First-principles data

According to r2SCAN meta-GGA, P substituting for N (next to 2 Ga and 2 In) in InGa3N4 (Pmm2) (1 in 16) has a lattice constant a of 3.286 Å, a lattice constant b of 6.674 Å, a lattice constant c of 4.658 Å, a mean distance from the doped site to its 4 nearest neighbours of 2.310 Å and a change in volume per atom of 3.597 %.

At the r2SCAN meta-GGA level, the (110) surface of Cs2AgFeCl6 (Fm-3m) (14.3 Å film) (remark: not the ground state) shows a surface energy of 0.23 J/m².

At the r2SCAN meta-GGA level, a thin film exposing the (100) face of BaAuNiSn2 (about 9 Å thick (on the ordered crystal's own axes), with Si for the outermost Sn) shows a work function of 3.65 eV.

According to HSE06 hybrid DFT, a neutral ruthenium vacancy (V_Ru) in ThRu4P12 (Im-3, #204) (34-atom cell, from the pure elements) (remark: doubtful: it includes the strain energy of another functional's geometry) has a defect formation energy of 6.89 eV.

At the HSEsol level, the (11-20) surface of Fe2CoNi3 (P-3m1) (6.2 Å film) (remark: doubtful: the cells may be in different spin or electronic states, so their differences needn't come from the stated change) shows a density of states within about 0.2 eV of the Fermi level of 0.245 states/eV per atom, a spin polarisation near the Fermi level of 4.93 % and a largest spin moment on one atom of 3.414 μB.

According to DFT (PBEsol), the (11-20) surface of CoAuSn4 (R-3m) (13.4 Å film) has a surface energy of 0.72 J/m².

At the optB88-vdW level, the (100) surface of CaCoNiGe2 (I-4m2, #119) (7.9 Å film) shows a net moment of 0.08 μB per atom.

According to DFT (PBEsol), SrAuSbSe3 (P21/m, #11) has a volume of 24.8 Å³ per atom.

At the vdW-DF3-opt2 level, a neutral platinum vacancy (V_Pt) (next to 4 Cu and 4 Pt) in Ba2Pt5Cu5 (Pmmm, #47) (24-atom cell, from the pure elements) (remark: doubtful: it includes the strain energy of another functional's geometry) shows a defect formation energy of 1.84 eV.

According to vdW-DF3-opt1, BaCd2 (Imma, #74) has a density of states within about 0.4 eV of the Fermi level of 0.798 states/eV per atom.

At the HSE06 hybrid DFT level, In2Sn5 (Immm, #71) shows a density of states within about 0.2 eV of the Fermi level of 0.433 states/eV per atom.

According to DFT (PBEsol), a neutral Hf-on-Ir antisite in HfTiFeIr (F-43m) (32-atom cell, from the pure elements) has a defect formation energy of 3.02 eV.

At the DFT (PBEsol) level, the (110) surface of HfZrO4 (I41/amd) (7.1 Å film) shows an ionization potential of 5.26 eV.

At the HSEsol level, the (100) surface of In3Se2 (Fdd2, #43) (6.1 Å film) shows a density of states within about 0.2 eV of the Fermi level of 0.317 states/eV per atom.

According to r2SCAN meta-GGA, neutral interstitial chlorine (Cl_i) in NaMoCl6 (R-3, #148) (32-atom cell, from the pure elements) has a defect formation energy of 0.77 eV.

At the HSE06 hybrid DFT level, the (010) surface of MgLa3Pt2AuIn2 (Amm2) (13.2 Å film) shows a calculated band gap of 0.00 eV.

According to r2SCAN meta-GGA, a neutral O vacancy (site 2 of 3) in Ru2O5 (C2/m) (28-atom cell) has a density of states within about 0.4 eV of the Fermi level of 0.491 states/eV per atom.

At the DFT (PBEsol) level, VWTaC3 (P3m1) shows a lowest optical phonon at the zone centre (negative if imaginary) of 98.70 cm⁻¹.

At the r2SCAN meta-GGA level, a neutral Sb-on-In antisite (next to 3 As, 2 In and 1 Sb) in In3AsSb2 (P1) (36-atom cell) shows a density of states within about 0.4 eV of the Fermi level of 0.386 states/eV per atom.

According to HSE06 hybrid DFT, a neutral fluorine vacancy (V_F) in TlGaF6 (R-3, #148) (32-atom cell, from the pure elements) (remark: doubtful: it includes the strain energy of another functional's geometry) has a defect formation energy of 3.33 eV.

According to DFT (PBEsol), the (101) surface of ScHf4Rh5 (P4/mmm, #123) (6.3 Å film) has a density of states within about 0.2 eV of the Fermi level of 0.848 states/eV per atom.

At the DFT-LDA level, the (11-20) surface of AlB2-type chromium diboride (7.4 Å film) (remark: doubtful: it includes the strain energy of another functional's geometry) shows a surface energy of 3.13 J/m².

At the r2SCAN meta-GGA level, germanium on the arsenic site (Ge_As) (site 2 of 3) in Sr2MgCu3As4 (P-4m2, #115) (1 in 16) shows a lattice constant a of 4.332 Å, a lattice constant c of 10.46 Å, a mean distance from the doped site to its 4 nearest neighbours of 2.500 Å and a change in volume per atom of -0.116 %.

According to vdW-DF-cx, the (100) surface of Ga5Al7 (C2/m, #12) (19.7 Å film) has a work function of 4.07 eV.